First-principles data

At the r2SCAN, harmonic level, In<sub>4</sub>KNa<sub>8</sub> (I4/mmm, no. 139) shows a lowest zone-centre optical mode frequency calculated with r2SCAN (negative if imaginary) of 31 cm-1, a highest Γ-point phonon frequency without LO-TO splitting (r2SCAN) of 172 cm-1, a lowest phonon frequency at cell-doubling wave vectors from r2SCAN (negative values denote imaginary modes) of 22 cm-1, a softest unstable phonon frequency calculated with the r2SCAN functional (negative, or 0 if there is none) of 0 cm-1, a maximum phonon energy ħω_max (r²SCAN) of 181 cm-1 and a ⟨ω<sub>ph</sub>⟩ (r2SCAN) of 98 cm-1.
At the r2SCAN, harmonic level, Cu<sub>2</sub>S<sub>2</sub>SiTe<sub>2</sub>Zn (Fmm2, no. 42) shows a lowest zone-centre optical mode frequency calculated with r2SCAN (negative if imaginary) of 60 cm-1, a highest Γ-point phonon frequency without LO-TO splitting (r2SCAN) of 420 cm-1, a lowest phonon frequency at cell-doubling wave vectors from r2SCAN (negative values denote imaginary modes) of 39 cm-1, a softest unstable phonon frequency calculated with the r2SCAN functional (negative, or 0 if there is none) of 0 cm-1, a maximum phonon energy ħω_max (r²SCAN) of 444 cm-1 and a ⟨ω<sub>ph</sub>⟩ (r2SCAN) of 183 cm-1.